baddeleyite (ZrO₂), Va_O–Cl_O, charge -2, spin 1/2, on the O site with 4 Zr at a mean 2.21 Å and the O site with 3 Zr at a mean 2.09 Å, about C1 symmetry, nucleus: Zr with 6 O at 2.06 to 2.26 Å, 3.47 Å from the atom with the most spin / DD-PBE0 on HSE06 geometries (remark: not checked against measurements) / C_Q(⁹¹Zr) -37.7 MHz
ordered Hf₀.₅Zr₀.₅O₂ (Pc, #7), Cu_Hf, polar orthorhombic phase, Hf and Zr in alternate (001) planes, charge 0, spin 3/2, about C1 symmetry, nucleus: Zr with 7 O at 2.03 to 2.29 Å, 3.62 Å from the atom with the most spin / PBEsol on HSE06 geometries (remark: not checked against measurements; a lower, rearranged state exists; the sign means little, as η is near 1) / C_Q(⁹¹Zr) -20.5 MHz